Calculated properties

trigonal YRhZn [P31m, #157] by HSE → average DOS within approximately ±0.4 eV of the Fermi level 0.419 states/eV per atom
cubic WCrMn4 [F-43m, #216], Re atom occupying a W lattice site, 1/4 substitution by HSE → average DOS within approximately ±0.4 eV of the Fermi level 0.805 states/eV per atom
Hf2ZnC [R-3m], neutral Zn vacancy, 28-atom cell by DFT-LDA → average DOS within approximately ±0.4 eV of the Fermi level 0.436 states/eV per atom
trigonal TaWSe2Te2 [P3m1, #156], Cl atom occupying a Se lattice site (site 2 of 4), 1/12 substitution by r2SCAN+rVV10 → average DOS within approximately ±0.4 eV of the Fermi level 0.377 states/eV per atom
tetragonal Hf3Ge2 [P4/mbm, #127], Re atom occupying a Ge lattice site, 1/12 substitution by r²SCAN → average DOS within approximately ±0.4 eV of the Fermi level 0.595 states/eV per atom
trigonal NbW3S3Se5 [P3m1, #156], neutral missing S atom (site 1 of 3), 36 atoms per supercell by GFN1-xTB (tight binding) (remark: doubtful: it relaxed to a cell whose proportions differ from the given one's by over 8%) → average DOS within approximately ±0.4 eV of the Fermi level 0.370 states/eV per atom
tetragonal La8IrPt5 [I-4, #82], neutral Ir-on-Pt antisite (site 2 of 2), 28 atoms per supercell by r2SCAN+SOC → average DOS within approximately ±0.4 eV of the Fermi level 0.785 states/eV per atom
cubic HfZrIr4 [F-43m, #216] by HSE12s → average DOS within approximately ±0.4 eV of the Fermi level 0.787 states/eV per atom
monoclinic Hf3Pd2Al7 [C2/m, #12], neutral missing Hf atom (20-fold site), 36 atoms per supercell by OFR2 → average DOS within approximately ±0.4 eV of the Fermi level 0.382 states/eV per atom
TiCoAs [Pnma], Zr substituting for Ti, 1 in 8 by GGA-PBEsol → average DOS within approximately ±0.4 eV of the Fermi level 0.563 states/eV per atom
triclinic Ta2WMoSe8 [P1, #1] by OFR2 (remark: doubtful: the cells may differ in a second way, such as a distortion that only some of them made, so their differences needn't come from the stated change) → average DOS within approximately ±0.4 eV of the Fermi level 0.496 states/eV per atom
monoclinic CuSnBiTe3 [P21/m, #11] by r²SCAN → average DOS within approximately ±0.4 eV of the Fermi level 0.217 states/eV per atom
rhombohedral Y3ZrO [R-3m, #166], W atom occupying a Zr lattice site, 1/7 substitution by HSE → average DOS within approximately ±0.4 eV of the Fermi level 0.974 states/eV per atom
tetragonal SrPtAl6 [P4/mmm, #123], neutral missing Al atom (5-fold site), 32 atoms per supercell by HSE03+SOC → average DOS within approximately ±0.4 eV of the Fermi level 0.289 states/eV per atom
tetragonal Y2Pt3ZnGa4 [P-4m2, #115] by BEEF-vdW → average DOS within approximately ±0.4 eV of the Fermi level 0.516 states/eV per atom
trigonal HfPtGe [P31m, #157], neutral H in an interstitial position, 27 atoms per supercell by r²SCAN → average DOS within approximately ±0.4 eV of the Fermi level 0.300 states/eV per atom
monoclinic Ge9C [Cm, #8], neutral native Ge interstitial, 30 atoms per supercell by DFT-LDA → average DOS within approximately ±0.4 eV of the Fermi level 0.141 states/eV per atom
tetragonal MoCuAl2 [P4/mmm, #123], neutral missing Mo atom, 32 atoms per supercell by AM05 → average DOS within approximately ±0.4 eV of the Fermi level 0.505 states/eV per atom, spin polarization near the Fermi level 4.86 %, highest spin magnetic moment among all atomic sites 0.273 μ_B
monoclinic MgPd6Ag5 [C2/m, #12], neutral missing Pd atom (next to 7 Ag, 1 Mg and 4 Pd), 36 atoms per supercell by HSEsol → average DOS within approximately ±0.4 eV of the Fermi level 0.264 states/eV per atom
orthorhombic GaAl2B2P3N2 [Imm2, #44] by DFT-LDA → average DOS within approximately ±0.4 eV of the Fermi level 0.093 states/eV per atom
Zr2TaNbTe8 [P-3m1], Sb substituting for Te (site 1 of 4), 1 in 24 by rVV10 → average DOS within approximately ±0.4 eV of the Fermi level 0.541 states/eV per atom
trigonal NbMn8Ru3 [P3m1, #156], neutral Mn-on-Ru antisite (next to 12 Mn, 1 Nb and 3 Ru), 36 atoms per supercell by GGA-PBEsol → average DOS within approximately ±0.4 eV of the Fermi level 1.119 states/eV per atom, spin polarization near the Fermi level 1.17 %, net μ_spin per cell 0.741 μ_B, highest spin magnetic moment among all atomic sites 2.191 μ_B
MnAl2 [Cmcm], Pb substituting for Al (next to 6 Al and 6 Mn), 1 in 24 by GGA-PBEsol (remark: not the ground state) → average DOS within approximately ±0.4 eV of the Fermi level 0.539 states/eV per atom, spin polarization near the Fermi level -30.28 %, net μ_spin per cell 19.24 μ_B, highest spin magnetic moment among all atomic sites 1.844 μ_B
tetragonal Fe4AlSi3 [P4/mmm, #123], Zn atom occupying an Al lattice site, 1/4 substitution by GGA-PBEsol → average DOS within approximately ±0.4 eV of the Fermi level 0.593 states/eV per atom
tetragonal SrMgPd2Ga [I-4m2, #119], neutral Pd-on-Ga antisite, 25 atoms per supercell by GGA-PBEsol → average DOS within approximately ±0.4 eV of the Fermi level 0.427 states/eV per atom
rhombohedral Sn7Ge2Si5 [R3m, #160] by GAM → average DOS within approximately ±0.4 eV of the Fermi level 0.091 states/eV per atom
VWRh6 [P-6m2] by r²SCAN → average DOS within approximately ±0.4 eV of the Fermi level 0.672 states/eV per atom
rhombohedral Ir2CoAl4 [R-3m, #166], neutral native Al interstitial, 28 atoms per supercell by HSE → average DOS within approximately ±0.4 eV of the Fermi level 0.325 states/eV per atom
Ti2InS [R-3m], Hf substituting for Ti, 1 in 14 by GGA-PBEsol → average DOS within approximately ±0.4 eV of the Fermi level 0.783 states/eV per atom
orthorhombic La2Au3GaAl4 [C222, #21], Ba atom occupying a La lattice site, 1/6 substitution by r2SCAN+SOC → average DOS within approximately ±0.4 eV of the Fermi level 0.433 states/eV per atom
orthorhombic Sr2Cu3O5 [Cmmm, #65] by r2SCAN+D3(BJ)-ATM → average DOS within approximately ±0.4 eV of the Fermi level 0.252 states/eV per atom
rhombohedral Sc4Ir3 [R-3m, #166], La atom occupying a Sc lattice site (7-fold site), 1/16 substitution by r²SCAN → average DOS within approximately ±0.4 eV of the Fermi level 0.467 states/eV per atom